According to PBEsol, CuAu-ordered GaSb$_{0.5}$As$_{0.5}$ ((1,1) superlattice) has a density of 5.462 g/cm³, a mean distance to the nearest neighbour of 2.522 Å, a lattice constant a of 4.166 Å, a lattice constant c of 5.888 Å, a mean distance from Sb to its 4 nearest neighbours of 2.611 Å and a mean distance from As to its 4 nearest neighbours of 2.493 Å.

At the PBE level, CuIr (space group P4/mmm) (1 + 1 superlattice) shows a density of 15.80 g/cm³, a mean distance to the nearest neighbour of 2.663 Å, a lattice constant a of 2.679 Å, a lattice constant c of 3.745 Å, a mean distance from Ir to its 12 nearest neighbours of 2.668 Å and a mean distance from Cu to its 12 nearest neighbours of 2.668 Å.

According to PBE, Ta$_{3}$Nb$_{3}$As$_{2}$P$_{4}$ (space group No. 44) ((1,1) superlattice) has a density of 9.180 g/cm³, a mean distance to the nearest neighbour of 2.545 Å, a lattice constant a of 3.386 Å, a lattice constant b of 10.14 Å, a lattice constant c of 11.54 Å and a mean distance from Nb to its 6 nearest neighbours of 2.573 Å.

According to PBEsol, ordered Hf$_{0.5}$Zr$_{0.5}$VRe (space group No. 44) ((1,1) superlattice) has a density of 12.59 g/cm³, a mean distance to the nearest neighbour of 2.734 Å, a lattice constant a of 5.176 Å, a lattice constant b of 5.191 Å, a lattice constant c of 7.307 Å and a mean distance from Hf to its 16 nearest neighbours of 3.070 Å.

According to r2SCAN, Al3Au (space group I4/mmm) has a density of 7.151 g/cm³, a mean distance to the nearest neighbour of 2.833 Å, a lattice constant a of 4.006 Å, a lattice constant c of 8.043 Å and a mean distance from Au to its 12 nearest neighbours of 2.836 Å.

At the PBE level, CoCu (space group No. 123) ((3,3) superlattice) shows a density of 8.888 g/cm³, a mean distance to the nearest neighbour of 2.489 Å, a lattice constant a of 2.511 Å, a lattice constant c of 10.88 Å, a mean distance from Cu to its 12 nearest neighbours of 2.555 Å and a mean distance from Co to its 12 nearest neighbours of 2.504 Å.

At the PBEsol level, PtTeSe (space group No. 156) shows a density of 10.18 g/cm³, a mean distance to the nearest neighbour of 2.599 Å, a lattice constant a of 3.915 Å, a lattice constant c of 4.934 Å and a mean distance from Pt to its 6 nearest neighbours of 2.611 Å.

At the PBE level, ScVSiGe (space group No. 6) ((1,1) superlattice) shows a density of 5.064 g/cm³, a mean distance to the nearest neighbour of 2.538 Å, a lattice constant a of 5.135 Å, a lattice constant b of 3.676 Å, a lattice constant c of 6.831 Å and a β of the conventional cell of 90.08 °.

According to PBEsol, Hf$_{2}$Ti$_{2}$CN (space group No. 119) ((1,1) superlattice) has a density of 9.264 g/cm³, a mean distance to the nearest neighbour of 2.150 Å, a lattice constant a of 4.340 Å, a lattice constant c of 9.114 Å, a mean distance from Ti to its 3 nearest neighbours of 2.159 Å and a mean distance from Hf to its 3 nearest neighbours of 2.174 Å.

According to PBEsol, ordered Ga$_{0.5}$Al$_{0.5}$Sb$_{0.5}$As$_{0.5}$ (space group No. 8) ((4,4) superlattice) has a density of 4.729 g/cm³, a mean distance to the nearest neighbour of 2.528 Å, a lattice constant a of 13.82 Å, a lattice constant b of 4.185 Å, a lattice constant c of 14.47 Å and a β of the conventional cell of 100.2 °.

According to PBE, ordered Zr$_{0.5}$Ti$_{0.5}$Ge (space group No. 38) has a density of 6.623 g/cm³, a mean distance to the nearest neighbour of 2.670 Å, a lattice constant a of 7.552 Å, a lattice constant b of 3.861 Å, a lattice constant c of 4.890 Å and a mean distance from Zr to its 12 nearest neighbours of 3.014 Å.

According to PBE, CoNiSi$_{4}$ (space group No. 129) ((2,2) superlattice) has a density of 4.886 g/cm³, a mean distance to the nearest neighbour of 2.313 Å, a lattice constant a of 3.799 Å, a lattice constant c of 10.83 Å, a mean distance from Ni to its 8 nearest neighbours of 2.346 Å and a mean distance from Co to its 8 nearest neighbours of 2.320 Å.